TaZrW$_2$C$_3$ (R3m)
functional: r2SCAN meta-GGA
E$_{form}$: -0.3 eV per atom

In$_3$Ga$_4$AlSb$_8$ (Pm)
functional: TASK
median of the energy distribution of optical transitions: 3.861 eV